Calculated properties

Ti2WPd (P4/mmm, tetragonal) by r2SCAN meta-GGA → hyperbolic bandwidth 0.00 eV, average interband ε₂ between 800 and 2500 nm 42
C12H14CoN4O5Se2 (P-1, triclinic) by r2SCAN+rVV10 → ΔE_f -0.23 eV per atom
Ag3Mg2SnS6 (C2/m) by r2SCAN meta-GGA → reflectance at 450 nm 24 %, reflectance at 550 nm 24 %, reflectance at 633 nm 21 %, reflectance at 650 nm 21 %
Ti (Fmmm, orthorhombic) by r2SCAN meta-GGA → reflectance at 450 nm 48 %, reflectance at 550 nm 43 %, reflectance at 633 nm 50 %, reflectance at 650 nm 51 %
KSrFeCl5 (C2/c) by r2SCAN+U+rVV10 → cell volume per atom 30.6 A^3/atom
CaMg2Pt2 (I4/mmm, tetragonal) by r2SCAN meta-GGA → interband ε_2 at 0.5 eV 46, interband ε_2 at 0.75 eV 22, interband ε_2 at 1 eV 12, interband ε_2 at 1.25 eV 9.3, interband ε_2 at 1.5 eV 9.1, interband ε_2 at 2 eV 15
MoCuP2 (P63/mmc, hexagonal) by r2SCAN meta-GGA → average interband ε₂ between 800 and 2500 nm 20
ZrIrSi (Pnma, orthorhombic) by r2SCAN meta-GGA → free-carrier plasma frequency 2.88 eV, r.m.s. Fermi speed 3.02 ×10⁵ m/s, ρ_0λ product 18.8 ×10⁻¹⁶ Ω m², minimum plasma frequency 2.38 eV, ω_p,max 3.32 eV, resistivity × MFP along the best axis 15.3 ×10⁻¹⁶ Ω m²
BaSrAuI (R3m, rhombohedral) by r2SCAN+rVV10 → distance between the nearest strontium and gold atoms 3.13 Å, distance between the nearest barium and gold atoms 3.20 Å, distance between the nearest strontium and iodine atoms 3.63 Å
Sr2Ru2Ge2C (C2/m, monoclinic) by r2SCAN meta-GGA → free-carrier plasma frequency 3.37 eV, r.m.s. Fermi speed 5.37 ×10⁵ m/s, ρ_0λ product 24.2 ×10⁻¹⁶ Ω m², minimum plasma frequency 2.14 eV, ω_p,max 4.20 eV, resistivity × MFP along the best axis 15.9 ×10⁻¹⁶ Ω m²
HfZr2 (Cmcm, orthorhombic) by r2SCAN meta-GGA → interband ε_2 at 3 eV 17, interband ε_2 at 5 eV 7.7
Sr2ScTaS6 (P21/c, monoclinic) by r2SCAN meta-GGA → elastic constant C11 105 GPa, elastic constant C12 61.1 GPa, elastic constant C13 44.8 GPa, elastic constant C22 132 GPa, elastic constant C23 44.2 GPa, elastic constant C33 149 GPa
Sr3Sn2O7 (I4/mmm, tetragonal) by r2SCAN shifted to the HSE06 gap → refractive index n (λ → ∞) 1.87, high-frequency dielectric constant 3.50, refractive index at 589 nm 1.90, birefringence Δn at long wavelengths 0.016, optical anisotropy Δn (589 nm) 0.017, Abbe coefficient 39
Rb3Na3MgBr8 (R-3m) by r2SCAN+rVV10 → electron band mass 0.39 mₑ
MgAg2Au2 (C2/m, monoclinic) by r2SCAN meta-GGA → average interband ε₂ between 800 and 2500 nm 22
K2GdIrO6 (Fm-3m, cubic) by r2SCAN meta-GGA → calculated band gap with SOC 0.00 eV
LiPbAuSe2 (P2/c) by r2SCAN+rVV10 → centroid of the occupied Se 4p PDOS (E_VBM = 0) -2.84 eV
OsSe2Br12 (C2/m, monoclinic) by r2SCAN+rVV10 → absolute local spin moment on Os including SOC 1.10 μB
YHfTiIr2 (I-4m2, tetragonal), 193Ir Mössbauer spectroscopy by r2SCAN meta-GGA → δ(Ir) relative to metallic Ir 2.68 mm/s
PdAu2Bi2Sb2 (C2/m, monoclinic) by r2SCAN+rVV10 → hyperbolic bandwidth 0.00 eV, average interband ε₂ between 800 and 2500 nm 49
Ti6BSe2 (P-62m) by r2SCAN meta-GGA → interband ε_2 at 3 eV 15, interband ε_2 at 5 eV 8.2
8H-SiC (P63mc) by r2SCAN meta-GGA → m_e* (∥ ab) 0.34 mₑ, electron effective mass m_e* along the c direction 0.62 mₑ [experiment: SiC (4H, P63mc): electron mass = 0.42 m_e (in the basal plane, 298 K), electron mass = 0.29 m_e (along c, axially averaged analysis, ODCR)]
hexagonal Ti5Si3 by r2SCAN meta-GGA → reflectance at 450 nm 49 %, reflectance at 550 nm 56 %, reflectance at 633 nm 57 %, reflectance at 650 nm 57 %
KCu2NbS4 (Ama2, orthorhombic) by r2SCAN meta-GGA → ratio of bulk to shear moduli (K/G) 2.17, longitudinal elastic wave velocity (v_l) 3.39 km/s, v_t 1.81 km/s, average sound speed v_avg 2.02 km/s, Debye temperature 210 K, amorphous limit of the lattice thermal conductivity 0.47 W m-1 K-1
Y5Cu2Sn (I4/mcm) by r2SCAN meta-GGA → interstitial electron count per f.u. 0.24
IrCuZn4 (Cmcm) by r2SCAN meta-GGA → Bader partial charge averaged over Ir sites -1.04 e, Bader partial charge averaged over Cu sites -0.03 e, Bader partial charge averaged over Zn sites 0.27 e
Rb4MnBr7 (C2/m) by r2SCAN+U+rVV10 → cell volume per atom 36.0 A^3/atom
LaGeBO5 (P31) by r2SCAN meta-GGA → electron band mass 0.68 mₑ
Gd2MgGeO6 (R-3, rhombohedral) by r2SCAN meta-GGA → separation between the lowest conduction band and the next one of the same spin 0.00 eV, effective mass (holes) 2.3 mₑ, hole density-of-states effective mass 7.9 mₑ, N_v at 300 K 5.5e+20 cm^-3, splitting between the top valence band and the next same-spin band 0.15 eV
Mg2GaSi (P21/m, monoclinic) by r2SCAN meta-GGA → distance between the nearest gallium and silicon atoms 2.46 Å, distance between the nearest magnesium and gallium atoms 2.69 Å, distance between the nearest magnesium and silicon atoms 2.71 Å
Na2PuCl5 (Cmcm) by r2SCAN+U → mean Na Bader volume 9.8 Å3, mean Pu Bader volume 21.2 Å3, mean Cl Bader volume 36.3 Å3
Y2Pt3CuSn4 (P-4m2, tetragonal) by r2SCAN meta-GGA → σ_abs/V for a small spherical nanoparticle in water at λ = 400–700 nm 19 μm²/μm³, σ_abs/V for a small spherical nanoparticle in water at λ = 700–1350 nm 7.7 μm²/μm³